DFT results

| formula | symmetry | theory | remark | energy of formation [eV/atom] |
|---|---|---|---|---|
| trigonal Al₂BGaP₄ | No. 156 | HSE06 | doubtful: it includes the strain energy of another functional's geometry | -0.4 |